formula; space group; system; theory; remark; result
Ti4Ga2CN; P-3m1; -; PBEsol; -; density of states within about 0.4 eV of the Fermi level 0.396 states/eV per atom
ZnSnCdO3; P2_1/m, no. 11; neutral Zn on the Cd site, 24 atoms/cell; HISS; -; "theoretical widest gap near the Fermi level 2.097 eV; theoretical gap between filled and empty levels 2.097 eV"
CoLaMg2Ba; P4/mmm, no. 123; neutral missing Mg atom, 30 atoms per supercell, pure elements as reference; PET-OMat-S (machine-learned potential); -; formation energy 1.44 eV
Sr3PbZr4Se12; Pm; -; r²SCAN; -; "mean distance from Sr to its 8 nearest neighbours 3.255 Å; mean distance from Pb to its 8 nearest neighbours 3.272 Å"
CuO; P42/mmc; F substituting for O, 12.5% F; PBEsol; -; density of states within about 0.4 eV of the Fermi level 0.608 states/eV per atom
NbTaHf(100) surface; I4mm, no. 107; slab thickness = 5.0 Å; HISS; doubtful; density of states within about 0.2 eV of the Fermi level 0.764 states/eV per atom
Sn2CdPb3Se6; P1, no. 1; Li substituting for Pb (site 1 of 3), 1 in every 6 substituted; rev-vdW-DF2; doubtful: it includes the strain energy of another functional's geometry; substitution energy -0.48 eV
ordered PtS0.25Se1.25Te0.5; P3m1, no. 156; P substituting for Se (site 1 of 5), 1 in every 15 substituted; OFR2; doubtful: it includes the strain energy of another functional's geometry; substitution energy 0.25 eV
Fe4ZnMnO8; F-43m, no. 216; neutral F interstitial defect, 28 atoms/cell; r²SCAN; -; "density of states within about 0.4 eV of the Fermi level 0.286 states/eV per atom; spin polarisation near the Fermi level -25.05 %; net spin moment of the cell 47.98 μB; largest spin moment on one atom 4.257 μB"
InAuBa2O4; P4/mmm, no. 123; neutral missing Ba atom, 32 atoms/cell; vdW-DF-cx; doubtful: the moment doesn't fit the electron count, so bands are partly filled on this k-mesh; "net spin moment of the cell 1.887 μB; largest spin moment on one atom 0.169 μB"
VTiCa2O6; C2/m, no. 12; neutral missing Ca atom, 40 atoms/cell; HSE06; -; "density of states within about 0.4 eV of the Fermi level 0.001 states/eV per atom; net spin moment of the cell 2 μB; largest spin moment on one atom 0.777 μB"
MnCa2O4; -; slab model of the (010) surface, approximately 14 Å thick, indexed in the ordered unit cell, with Pb on the outermost Ca sites; LDA; -; ionization energy 4.94 eV